Computed values

At the r²SCAN level, CoCu5 in Cmmm, no. 65 (lattice parameters set to PdCu5 values) shows a lowest optical phonon at the zone centre (negative if imaginary) of 144.2 cm⁻¹.

At the PBEsol level, MoIrNiZn in I-4m2, no. 119 shows a lowest optical phonon at the zone centre (negative if imaginary) of 133.3 cm⁻¹, a resistivity from phonons at 300 K (in the basal plane) of 24.60 μΩ cm, a resistivity from phonons at 300 K (along c) of 56.06 μΩ cm, an electron-phonon coupling constant λ of 0.387 and an electrons' mean free path at 300 K of 4.180 nm.

At the PET-OMAD-S (machine-learned potential) level, LaScNi2Sn2 in P-3m1, no. 164 (under 2 GPa) shows a lowest optical phonon at the zone centre (negative if imaginary) of 79.30 cm⁻¹.

According to PBEsol, Hg2SnSiAs4 in I-4, no. 82 (+2% (001) biaxial strain, out-of-plane dimension fixed) has a lowest optical phonon at the zone centre (negative if imaginary) of 26.11 cm⁻¹.

According to r2SCAN+rVV10, HfVS2Se2 in C2/m, no. 12 has a lowest optical phonon at the zone centre (negative if imaginary) of 75.27 cm⁻¹.

According to r²SCAN, Zr2TaSiC4 in P3m1 (+3% biaxial strain in the (11-20) plane) has a lowest optical phonon at the zone centre (negative if imaginary) of 55.72 cm⁻¹.

According to LDA, Sc2ZnAl3 in R-3m (+1.5% biaxial strain in the (0001) plane) has a lowest optical phonon at the zone centre (negative if imaginary) of 112.2 cm⁻¹.

At the PBEsol level, PtZn2Al in Pmmn shows a lowest optical phonon at the zone centre (negative if imaginary) of 69.94 cm⁻¹, an electron-phonon coupling constant λ of 0.385 and an electrons' mean free path at 300 K of 10.65 nm.

At the PBEsol level, Mn2OsSi in F-43m, no. 216 (remark: not the ground state) shows a lowest optical phonon at the zone centre (negative if imaginary) of 244.6 cm⁻¹.

At the r²SCAN level, GaAlB2Sb4 in Pmm2, no. 25 (biaxially strained by +1% in the (001) plane) shows a lowest optical phonon at the zone centre (negative if imaginary) of 70.23 cm⁻¹.

According to r²SCAN, LiCu3SSe in P3m1 (remark: doubtful: two programs disagree under PBEsol) has a lowest optical phonon at the zone centre (negative if imaginary) of -100.2 cm⁻¹.

According to PET-OMat-S (machine-learned potential), Ni2AlGa in P4/mmm, no. 123 has a lowest optical phonon at the zone centre (negative if imaginary) of 103.0 cm⁻¹.

At the MACE-MPA-0 (machine-learned potential) level, MoSi5Sn6 in P3m1, no. 156 shows a lowest optical phonon at the zone centre (negative if imaginary) of 22.29 cm⁻¹.

According to PBEsol, PtSi3C3Sn in Pm, no. 6 has a lowest optical phonon at the zone centre (negative if imaginary) of 81.09 cm⁻¹.

According to PBEsol, ZrNiCu4 in F-43m has a lowest optical phonon at the zone centre (negative if imaginary) of 97.01 cm⁻¹, an electron-phonon coupling constant λ of 0.165 and an electrons' mean free path at 300 K of 11.38 nm.

According to r²SCAN, Ti2IrAg in P4/mmm has a lowest optical phonon at the zone centre (negative if imaginary) of -81.47 cm⁻¹.

At the PBEsol level, BaCaCdTe3 in Cmcm, no. 63 shows a lowest optical phonon at the zone centre (negative if imaginary) of 23.93 cm⁻¹, a mean electronic relative permittivity of 7.739 and a long-wavelength refractive index (mean over directions) of 2.782.

At the PET-OMAD-S (machine-learned potential) level, Ca3AlN3 in P4/mmm (+2% uniaxial strain along [001]) shows a lowest optical phonon at the zone centre (negative if imaginary) of 151.9 cm⁻¹.

According to HISS, La3FeSb in P4mm, no. 99 has a lowest optical phonon at the zone centre (negative if imaginary) of 64.92 cm⁻¹.

According to PBEsol, Ta2W4Mo in R-3m, no. 166 has a lowest optical phonon at the zone centre (negative if imaginary) of 133.5 cm⁻¹, a resistivity from phonons at 300 K (in the basal plane) of 4.297 μΩ cm, a resistivity from phonons at 300 K (along c) of 5.226 μΩ cm, an electron-phonon coupling constant λ of 0.190 and an electrons' mean free path at 300 K of 22.74 nm.

At the PBEsol level, Hf2SSeTe2 in Imm2, no. 44 shows a lowest optical phonon at the zone centre (negative if imaginary) of 54.59 cm⁻¹.

According to PBEsol, TaZr3CN3 in Pmm2 has a lowest optical phonon at the zone centre (negative if imaginary) of 113.9 cm⁻¹, an electron-phonon coupling constant λ of 0.848 and an electrons' mean free path at 300 K of 4.264 nm.

According to PBEsol, Rb2LiZrOF5 in I4mm has a lowest optical phonon at the zone centre (negative if imaginary) of 64.76 cm⁻¹, a mean electronic relative permittivity of 2.463, a long-wavelength refractive index (mean over directions) of 1.569 and a birefringence (extraordinary less ordinary index) of 0.051.

At the HSE06 level, CsRbLi2BrCl3 in Cm shows a lowest optical phonon at the zone centre (negative if imaginary) of 33.09 cm⁻¹.